Computed values

Q: What does LDA give for CuF4P in Cmmm, #65 (at 12 GPa)?
A: The density of states within about 0.2 eV of the Fermi energy is 0.491 states/eV per atom and the maximum atom-resolved spin moment is 0.000 Bohr magnetons.

Q: What does GGA-PBEsol give for Ge3Si5 in P-43m, #215 (at 1.5 GPa) (remark: without LO-TO splitting)?
A: The highest optical phonon frequency at Γ is 476 cm⁻¹.

Task: estimate the GGA-PBE result for Hf4Ta3 in Imm2, #44.
Answer: density of states within about 0.2 eV of the Fermi energy 1.415 states/eV per atom

Q: What does LDA give for LiNaSe in F-43m, #216 (-2.25% biaxial strain in the (001) plane, other dimensions held)?
A: The calculated energy gap is 2.71 eV.

Task: estimate the GGA-PBEsol result for As3ClMgZr2 in P4/mmm, #123.
Answer: density ρ 5.140 g/cm^3, average nearest-neighbour interatomic distance 2.632 angstrom, lattice parameter along the a axis 3.793 angstrom, c lattice constant 10.48 angstrom and mean first-shell distance at the As site 2.703 angstrom

Task: estimate the optB88-vdW result for As3B5GaN3 in P3m1, #156 (at 4.5 GPa).
Answer: density of states within about 0.4 eV of the Fermi energy 0.105 states/eV per atom

Task: estimate the optB88-vdW result for STeW in R3m, #160.
Answer: cell volume per atom 22.2 Å3/atom

Q: What does GGA-PBEsol give for GeHf2N4 in Pm, #6?
A: The electron band mass is 0.40 m0.

Q: What does GGA-PBE give for Ir2O8RuTi in Cmm2, #35 (-0.8% uniaxial strain along [010])?
A: The longest O–neighbour distance in the first coordination sphere is 2.035 angstrom and the mean lateral strain ε_lat is 0.152 %.

Task: estimate the PBE+D3(BJ) result for Br2CdHgI2 in P-4m2, #115 (+1% uniaxial strain along [110]).
Answer: cell volume per atom 36.7 Å3/atom

Q: What does LDA give for ScCdInO4 in R3m (at 5 GPa)?
A: The calculated energy gap is 1.39 eV.

Q: What does GGA-PBEsol give for CuPt-ordered InGaSb2 in R3m (+2% biaxial strain in the (11-20) plane)?
A: The c lattice constant is 22.38 angstrom, the density ρ is 5.478 g/cm^3, the average nearest-neighbour interatomic distance is 2.718 angstrom, the smallest first-neighbour distance of antimony is 2.681 angstrom, the longest Sb–neighbour distance in the first coordination sphere is 2.858 angstrom and the lattice strain perpendicular to the (11-20) planes is -1.255 %.

Task: estimate the GGA-PBEsol result for a sheet of MoSnSe4.
Answer: average nearest-neighbour interatomic distance 2.555 angstrom, thickness between the outermost atoms 3.130 angstrom, lattice parameter along the a axis 3.446 angstrom, unit-cell parameter b 6.829 angstrom and average Mo-site bond length (6 nearest neighbors) 2.533 angstrom

Task: estimate the PBEsol+D3 result for CdMgTe2 in R3m, #160.
Answer: Hill shear modulus 11.72 GPa, VRH Young's modulus 32.12 GPa, elastic tensor component C11 61.48 GPa, elastic tensor component C12 34.09 GPa and elastic tensor component C13 30.22 GPa

Task: estimate the r²SCAN result for Hf3N7Ti4 in R-3m, #166.
Answer: calculated energy gap 0.00 eV

Task: estimate the rev-vdW-DF2 result for Hf2VS3Te3 in Cm (remark: doubtful).
Answer: calculated energy gap 0.00 eV

Task: estimate the GGA-PBEsol result for HfO6Sr2Zr in Pmm2, #25.
Answer: cell volume per atom 14.0 Å3/atom

Q: What does GGA-PBE give for HgS2Zn in P63mc, #186 (remark: without LO-TO splitting)?
A: The highest optical phonon frequency at Γ is 314 cm⁻¹.

Q: What does optB88-vdW give for HfRu2TiO8 in P4mm (remark: doubtful)?
A: The harmonic mean of the directional hole effective masses is 2.740 m0.

Q: What does GGA-PBEsol give for SeZn in R3m, #160 (+1.5% biaxial strain in the (0001) plane)?
A: The electron band mass is 0.09 m0.
Experimentally, unstrained SeZn (cubic, F-43m) has an electron mass of 0.17 m_e.

Q: What does GGA-PBEsol give for β-GaN (at 6 GPa)?
A: The static k value is 10.0.
In experiments on GaN (zincblende, F-43m) at ambient pressure, the static permittivity is 9.3.

Task: estimate the PET-OMat-S (machine-learned potential) result for CHf2N3Zr2 in P-6m2, #187 (remark: without LO-TO splitting).
Answer: highest optical phonon frequency at Γ 530 cm⁻¹

Q: What does PET-OMat-S (machine-learned potential) give for Zr3C2N in P-31m?
A: The compression modulus is 221 GPa.

Q: What does rev-vdW-DF2 give for cubic BiK3 in Fm-3m, #225 (+2% uniaxial strain along [110])?
A: The strain energy is 0.758 meV atom⁻¹ and the σ (uniaxial, tension positive) is 0.297 GPa.